* Ti6Rh2Al (C2/m): DFT (r2SCAN) bulk modulus B 139 GPa
* Pd1 Tc3 (P6_3/mmc, No. 194): DFT (r2SCAN) intensity reflection coefficient at 450 nm 68 %, intensity reflection coefficient at 550 nm 67 %, intensity reflection coefficient at 633 nm 67 %, intensity reflection coefficient at 650 nm 66 %
* Ba6 Pt1 Sb2 (P-62m, No. 189): r2SCAN+rVV10 V/N 39.0 Å³ per atom
* B4 Co6 Y1 Zr1 (Pmmm, No. 47): DFT (r2SCAN) Y 4d projected DOS at the Fermi level (states/eV per Y atom) 0.12, Zr 4d projected DOS at the Fermi level (states/eV per Zr atom) 0.42, Co 3d projected DOS at the Fermi level (states/eV per Co atom) 0.25, B 2p projected DOS at the Fermi level (states/eV per B atom) 0.092